Simulation summary

crystal & case & method & remark & result \\
\hline
low-density a-InGaZnO4 (ρ = 5.53 g/cm³) & O atom (bonded to 1 In and 2 Ga at 1.83 to 2.16 Å), pristine, quenched model 4 & r2SCAN with semicore states & such values missed their lab check; a learned potential made the glass & ¹⁷O NMR quadrupolar coupling parameter C_Q 3.86 MHz \\
an isolated pair of neutral Al and Ba atoms & lowest electronic state found, relative to the separate atoms & scalar-relativistic r2SCAN & not checked against measurements & V(r = 0.25 Å) 7651.2 eV; V(r = 0.3 Å) 5097.6 eV; V(r = 0.35 Å) 3499.9 eV; V(r = 0.4 Å) 2456.1 eV; V(r = 0.45 Å) 1776.7 eV; V(r = 0.5 Å) 1325.8 eV \\
(101) face of alpha-cristobalite SiO2 carrying 4.9 hydroxyls per square nanometre as single silanols & Mo atom (in Cl3HMoS; bonded to 3 Cl and S, and to O of the surface) of the adsorbed product of the step O-MoCl4* + H2S → O-MoCl3(SH)* + HCl (earlier: MoCl5 binds at O-H and loses Cl as HCl), θ = 0.61 nm⁻² & PBEsol ΔSCF on r2SCAN+rVV10 geometries & its lab check passed, but had no case like this; its calibration, in a metal, may not carry over; the product may have lower forms; less sure, as electrons probably drifted into a level that the hole pulls down; about the mean of a spin-split line; functionals disagree widely; less sure for a transition metal in a compound & EB(Mo 3d5/2) (adsorbate-free surface E_vac = 0, calibrated to one experimental line) 237.60 eV \\
gas-phase dissociative ionization e⁻ + SiI(NMe2)3 → Si(NMe2)3 + I⁺ + 2 e⁻ & - & ωB97M-V//ωB97X-D3(BJ) & not checked against measurements & thermochemical onset at 0 K 13.93 eV \\
the gas-phase reaction Hf(OMe)3(SH) → Hf(OMe)3 + SH & - & a collision-limit estimate on CCSD(T)//PBE0-D3(BJ) & not checked against measurements & log10 of an upper bound on the high-pressure rate constant in s⁻¹ at 200 °C -24.6; log10 of an upper bound on the high-pressure rate constant in s⁻¹ at 300 °C -17.0; log10 of an upper bound on the high-pressure rate constant in s⁻¹ at 400 °C -11.6 \\
amorphous 5:1:3 indium-gallium-zinc oxide & O atom (neighbours Ga at 1.94 Å (which has 5 O), In at 2.07 Å (5 O), In at 2.09 Å (5 O); 2.44 Å from the defect) at interstitial H (charge -1; as H on metal; nearest metals In at 1.8 Å, In at 2.3 Å, In at 2.4 Å, Zn at 2.7 Å and In at 3.4 Å) & HSE06 on r2SCAN geometries & such values missed their lab check; a learned potential made the glass; usually not the lowest form at this charge; includes a lasting rearrangement of the glass & ¹⁷O NMR quadrupolar coupling parameter C_Q 4.66 MHz; electric field gradient asymmetry parameter 0.12 \\
Mo(110)-supported In6 cluster & minimum-energy configuration found, non-reacted with the surface & r2SCAN+rVV10 & this method missed its lab check; a larger cell may hold a lower, longer shape & −E_form per atom of the adsorbed cluster, relative to isolated adatoms (positive = stable) 0.24 eV; detachment energy of one atom to an isolated adatom 0.31 eV; Eb = (E_slab + n E_atom − E_cluster/slab)/n 3.58 eV; fragmentation energy, N → 4 + 2 atoms, both fragments adsorbed 0.33 eV; fragmentation energy, N → 3 + 3 atoms, both fragments adsorbed 0.45 eV \\
reaction WBr5* + Si* → WBr4* + SiBr* on the W(110) surface & - & RPBE//rev-vdW-DF2 & this method puts whole depositions too far uphill & ΔrE for separately adsorbed species -0.50 eV \\
S⁻ production by DEA to gas-phase OsS2 with OsS as the neutral fragment & - & ωB97M-V//ωB97X-D3(BJ) & not checked against measurements; unsure, as CCSD(T) disagrees & thermochemical onset at 0 K 2.50 eV \\
the reaction CF2C(O)CC(CF)O* → CF2C(O)CCO* + CF* on Cu(111) & - & optB88-vdW//rev-vdW-DF2 & not checked against measurements & ΔrE for separately adsorbed species 0.05 eV \\
oxygen vacancy in amorphous In–Zn–O (In:Zn = 1:2) & O environment 1In + 3Zn, 5-site mean & HSE06 hybrid DFT & a learned potential made the glass; not checked against measurements; the RPA puts such levels lower in energy; leaves out sites that trap nothing; some of its traps are shallow in r2SCAN, and may ionise in a larger cell & charge-state transition level (0/+2) under the CBM -0.08 eV; trap depth of ε(+2/0) below the CBM, no hop between the two charge states -0.08 eV \\
C2H6 adsorbate on the Co/Si-terminated CoSi(100) facet & - & rev-vdW-DF2 & - & longest C–H bond in the adsorbed species 1.13 Å; internal C-C bond length of the adsorbate 1.52 Å \\